{"formula": "free-standing (010) slab of antipolar orthorhombic (Pbca) HfO2 with 5 cation layers", "case": "indices based on a 10.0 × 5.2 × 5.0 Å unit cell, bare surfaces", "xc": "r2SCAN+rVV10", "remark": "not checked against measurements", "d_1,2 (cation layers numbered from the surface, mean of both surfaces) [Å]": 2.499, "d_2,3 (cation layers numbered from the surface, mean of both surfaces) [Å]": 2.625}
{"formula": "a free-standing (111) film of 4 cation layers cut from polar orthorhombic (Pca21) Hf0.5Zr0.5O2", "case": "polar axis c, Hf and Zr in alternate planes, 1×2 cell, with 1 × (O²⁻ added on the positive face and O²⁻ taken off on the negative face) per 91 Å² cell", "xc": "r2SCAN+rVV10", "remark": "not checked against measurements", "interlayer spacing between cation layers 1 and 2 (numbered from the positively polarized surface) [Å]": 2.992, "interlayer spacing between cation layers 2 and 3 (numbered from the positively polarized surface) [Å]": 2.944, "interlayer spacing between cation layers 3 and 4 (numbered from the positively polarized surface) [Å]": 2.945}
{"formula": "t-ZrO2 (101) slab in vacuum (P42/nmc, 3 cation layers)", "case": "3.6 × 3.6 × 5.2 Å cell setting, bare surfaces, lateral lattice parameters relaxed, areas from the unrelaxed slab", "xc": "r2SCAN+rVV10", "remark": "not checked against measurements; the film left that phase as it relaxed, and what it became depends on the search", "d_1,2 (cation layers numbered from the surface, mean of both surfaces) [Å]": 3.042}
{"formula": "substrate-free film of 16 cation planes cut parallel to (110) from a halite-type GaN crystal (Fm-3m)", "case": "clean slab", "xc": "r2SCAN+rVV10", "remark": "not checked against measurements", "d_1,2 (cation layers numbered from the surface, mean of both surfaces) [Å]": 1.490, "d_2,3 (cation layers numbered from the surface, mean of both surfaces) [Å]": 1.696, "d_3,4 (cation layers numbered from the surface, mean of both surfaces) [Å]": 1.772, "d_4,5 (cation layers numbered from the surface, mean of both surfaces) [Å]": 1.375, "d_5,6 (cation layers numbered from the surface, mean of both surfaces) [Å]": 1.550, "d_6,7 (cation layers numbered from the surface, mean of both surfaces) [Å]": 1.457}
{"formula": "free-standing wz-ZnO(10-10) (bulk space group P6_3mc, thickness of 8 cation layers)", "case": "clean slab", "xc": "r2SCAN+rVV10", "remark": "not checked against measurements", "d_1,2 (cation layers numbered from the surface, mean of both surfaces) [Å]": 2.703, "d_2,3 (cation layers numbered from the surface, mean of both surfaces) [Å]": 2.786, "d_3,4 (cation layers numbered from the surface, mean of both surfaces) [Å]": 2.796, "d_4,5 (cation layers numbered from the surface, mean of both surfaces) [Å]": 2.799}